Simulation summary

Crystal  Symmetry  Case  Method  Remark  N(E) within ~0.4 eV of E_F [states/eV per atom]
Al5Ni4Ru  P4/m  neutral missing Al atom (8-fold site), 30 atoms/cell  HSE06  -  0.339
AsS3Sc4  I4/mmm  -  r2SCAN  -  0.473
Ba6Mg7  R-3m  neutral Ba vacancy (15-fold site), 26-atom cell  PBEsol  -  1.047
NbSn4Ti  I4/mcm  neutral missing Ti atom, 24 atoms/cell  v2-sregTM  -  0.546
La4Pd3Ag  Pmm2  Co substituting for Pd (site 1 of 3), 1 in 12  PBEsol  -  0.846
P2ScZr  R-3m  neutral missing Zr atom, 52 atoms/cell  PBEsol  -  0.302
AuLa2Sb4  P-4m2  Sn at the Sb position (site 2 of 3), 12.5% Sn substitution  vdW-DF-C09  doubtful  0.456
Ca4Cu  P-1  -  r2SCAN  -  0.889